Task: estimate the GGA-PBEsol result for TiSiO4 (space group I-4) (+3% biaxial strain in the (001) plane, other dimensions held).
Answer: strain energy 25.95 meV/atom and average in-plane stress (tensile positive) 6.577 GPa

Q: What does r²SCAN give for BaSrSeSO8 (space group P3m1) (-0.5% biaxial strain in the (10-10) plane)?
A: The strain energy is 0.110 meV/atom and the average in-plane stress (tensile positive) is -0.289 GPa.

Task: estimate the DFT-LDA result for Zn4Se3Te (space group Pmm2) (+1.8% shear strain between [100] and [001]).
Answer: strain energy 0.362 meV/atom and τ_shear 0.292 GPa

Task: estimate the SevenNet-0+D3(BJ) (machine-learned potential) result for Cs2YbCl4 (space group I4/mmm) (+0.75% biaxial strain in the (001) plane).
Answer: strain energy 0.573 meV/atom and average in-plane stress (tensile positive) 0.347 GPa

Q: What does r²SCAN give for MgLaCu2 (space group Fm-3m) (+2.4% biaxial strain in the (111) plane) (remark: doubtful)?
A: The strain energy is 2.019 meV/atom.

Q: What does PET-OMat-S (machine-learned potential) give for Mo2WRu3Ni6 (space group C2/m) (-1.2% biaxial strain in the (001) plane)?
A: The strain energy is 5.632 meV/atom and the average in-plane stress (tensile positive) is -6.064 GPa.

Q: What does DFT-LDA give for B2S3 (space group Cmc21) (+1% uniaxial strain along [100])?
A: The strain energy is 0.691 meV/atom and the uniaxial stress (tension positive) is 1.714 GPa.

Task: estimate the GFN1-xTB (tight binding) result for B2NP (space group I-42d) (-2% uniaxial strain along [100]).
Answer: strain energy 4.349 meV/atom and uniaxial stress (tension positive) -7.980 GPa

Task: estimate the MS1 result for In2PAs (space group R3m) (+2% biaxial strain in the (0001) plane).
Answer: strain energy 7.861 meV/atom and average in-plane stress (tensile positive) 2.286 GPa

Task: estimate the r²SCAN result for cubic perovskite BaZrO3 (+2% uniaxial strain along [001]).
Answer: strain energy 4.889 meV/atom and uniaxial stress (tension positive) 5.119 GPa

Q: What does PET-OMat-S (machine-learned potential) give for NbMo4Si (space group Amm2) (+1% uniaxial strain along [001])?
A: The strain energy is 0.752 meV/atom and the uniaxial stress (tension positive) is 1.475 GPa.

Task: estimate the rVV10 result for In4SeS3 (space group Cm) (+0.5% biaxial strain in the (100) plane).
Answer: strain energy 0.337 meV/atom and average in-plane stress (tensile positive) 0.376 GPa